Computed values

formula & case & functional & remark & initial-state oxygen 1s core-electron binding energy minus its mean value in the film without defects [eV] & change in the atom's initial-state O 1s binding energy on introducing the defect [eV] \\
\hline
low-density amorphous InGaZnO$_{4}$ (5.24 g/cm³) & O atom (bonded to 3 In and 1 Zn; 3.42 Å from the defect) at an O vacancy holding one H (charge -1; as H on metal; the missing O was bonded to 1 In, 1 Ga and 1 Zn; nearest metals Ga at 1.7 Å, Zn at 1.9 Å, Zn at 2.9 Å, In at 3.2 Å and In at 3.6 Å) & DFT (r2SCAN) & not checked against measurements; a learned potential made the glass; it may ionize in a larger cell; metals trap two of the electrons, and in HSE06 such forms are almost never as stable as charge +1; without the cell's charged background, about 0.2 eV higher per unit of positive charge; with the core hole its sign may differ & 0.01 & 0.02 \\